Simulation summary

[DD-PBE0 on HSE06 geometries] monoclinic hafnia (P2₁/c), Zr(Hf)-Ba(Hf), charge -1, spin 1/2, about C1 symmetry, nucleus: Hf with 7 O at 2.04 to 2.21 Å, 2.16 Å from the atom with the most spin (remark: this charge is never the stable one): net spin on the atom (in its Voronoi cell) = -0.006 electrons
[DD-PBE0 on HSE06 geometries] silicon, Cl(Si) center, charge 0, spin 1/2, about C1 symmetry, nucleus: Si with 3 Si at 2.30 to 2.31 Å, 4.35 Å from the atom with the most spin (remark: may be spin-contaminated): net spin on the atom (in its Voronoi cell) = 0.338 electrons
[r²SCAN on HSE06 geometries] β-silicon carbide, Ni(Si) center, 3C polytype, charge -1, spin 3/2, about Td symmetry, nucleus: Ni with 4 C at 1.98 Å, part of the defect and with the most spin: net spin on the atom (in its Voronoi cell) = 1.545 electrons
[hybrid DFT (HSE06)] HZO (Pc), La(Zr)-Ga(Hf), polar orthorhombic phase, Hf and Zr in alternate (001) planes, charge -1, spin 1/2, about C1 symmetry, nucleus: La with 8 O at 2.32 to 2.78 Å, part of the defect, 4.43 Å from the atom with the most spin (remark: this charge is never the stable one): net spin on the atom (in its Voronoi cell) = 0.016 electrons, net s spin on the atom (in its PAW sphere) = 0.002 electrons, net p spin on the atom (in its PAW sphere) = 0.009 electrons, net d spin on the atom (in its PAW sphere) = 0.003 electrons, net f spin on the atom (in its PAW sphere) = 0.002 electrons
[PBEsol on HSE06 geometries] monoclinic zirconium dioxide, S(O) center, charge -1, spin 1/2, on the O site with 3 Zr at a mean 2.09 Å, about C1 symmetry, nucleus: Zr with 6 O at 2.15 to 2.29 Å and 1 S at 2.42 Å, with the most spin: net spin on the atom (in its Voronoi cell) = 0.271 electrons